First-principles data

a-SiO₂ with 4.1 F atoms/nm², etch step (*O)2SiF2 + FNO(g) → (*O)SiF3 + *ONO (FNO breaking the Si-O back bond), Si site, starting coordination 2 F (1.56, 1.58 Å) + 2 O (1.60, 1.61 Å), rupture of the 1.61 Å bond, lateral cell area 1.45 nm²
functional: r2SCAN+rVV10
remark: one patch of a glass that a learned potential made; one site of one small amorphous model; the surface is metastable, as it has a lower form; charges from the smooth valence density
net charge of the gas-derived atoms from Bader analysis of the adsorbed product state: -0.45 e